DFT results

When skippenite (Bi2Se2Te) (under uniaxial strain of +3.6% in the [0001] direction, other dimensions fixed) is calculated with r2SCAN+D3(BJ), the CBM effective mass is 0.16 m_0.
When Zn4TaNbO9 (space group P3c1) is calculated with DFT-r2SCAN (remark: doubtful), the harmonic mean of the directional hole effective masses is 1.479 m_0.